1. C12H20N2OSi [P21]: r2SCAN+rVV10 mean atoms-in-molecules (AIM) basin volume for N 14.0 Å3, mean atoms-in-molecules (AIM) basin volume for H 6.7 Å3, mean atoms-in-molecules (AIM) basin volume for Si 4.1 Å3, mean atoms-in-molecules (AIM) basin volume for C 9.2 Å3, mean atoms-in-molecules (AIM) basin volume for O 15.4 Å3
2. LiMgPtSb [F-43m]: r2SCAN mean atoms-in-molecules (AIM) basin volume for Li 3.5 Å3, mean atoms-in-molecules (AIM) basin volume for Mg 6.1 Å3, mean atoms-in-molecules (AIM) basin volume for Pt 30.6 Å3, mean atoms-in-molecules (AIM) basin volume for Sb 27.9 Å3
3. FePt2Zn [I4/mmm]: r2SCAN mean atoms-in-molecules (AIM) basin volume for Fe 9.9 Å3, mean atoms-in-molecules (AIM) basin volume for Pt 18.1 Å3, mean atoms-in-molecules (AIM) basin volume for Zn 10.2 Å3
4. NiRh4Pt4 [I4/mmm]: r2SCAN mean atoms-in-molecules (AIM) basin volume for Ni 10.2 Å3, mean atoms-in-molecules (AIM) basin volume for Rh 13.6 Å3, mean atoms-in-molecules (AIM) basin volume for Pt 15.9 Å3
5. MgNiIr2 [Cm]: r2SCAN mean atoms-in-molecules (AIM) basin volume for Mg 4.9 Å3, mean atoms-in-molecules (AIM) basin volume for Ni 12.6 Å3, mean atoms-in-molecules (AIM) basin volume for Ir 18.8 Å3
6. FrLiCdTe2 [I-4m2]: r2SCAN+rVV10 mean atoms-in-molecules (AIM) basin volume for Fr 43.6 Å3, mean atoms-in-molecules (AIM) basin volume for Li 4.1 Å3, mean atoms-in-molecules (AIM) basin volume for Cd 23.9 Å3, mean atoms-in-molecules (AIM) basin volume for Te 49.5 Å3
7. Sb2AsTe [R-3m]: r2SCAN+rVV10 mean atoms-in-molecules (AIM) basin volume for Sb 26.5 Å3, mean atoms-in-molecules (AIM) basin volume for As 24.4 Å3, mean atoms-in-molecules (AIM) basin volume for Te 32.0 Å3
8. Mn3Pd5 [Cmmm]: r2SCAN mean atoms-in-molecules (AIM) basin volume for Mn 11.2 Å3, mean atoms-in-molecules (AIM) basin volume for Pd 17.0 Å3
9. Ag2CuAlTe4 [I-4]: r2SCAN+rVV10 mean atoms-in-molecules (AIM) basin volume for Ag 24.2 Å3, mean atoms-in-molecules (AIM) basin volume for Cu 16.5 Å3, mean atoms-in-molecules (AIM) basin volume for Al 8.8 Å3, mean atoms-in-molecules (AIM) basin volume for Te 39.1 Å3
10. NiSi3P2 [P1]: r2SCAN mean atoms-in-molecules (AIM) basin volume for Ni 13.4 Å3, mean atoms-in-molecules (AIM) basin volume for Si 12.4 Å3, mean atoms-in-molecules (AIM) basin volume for P 21.7 Å3
11. ordered Ba0.5Sr0.5Fe2O4 [Imm2]: r2SCAN+U mean atoms-in-molecules (AIM) basin volume for Ba 25.8 Å3, mean atoms-in-molecules (AIM) basin volume for Sr 16.8 Å3, mean atoms-in-molecules (AIM) basin volume for Fe 9.8 Å3, mean atoms-in-molecules (AIM) basin volume for O 16.0 Å3
12. Er4Co3Ga16 [P4/mmm]: r2SCAN mean atoms-in-molecules (AIM) basin volume for Er 15.4 Å3, mean atoms-in-molecules (AIM) basin volume for Co 14.1 Å3, mean atoms-in-molecules (AIM) basin volume for Ga 17.6 Å3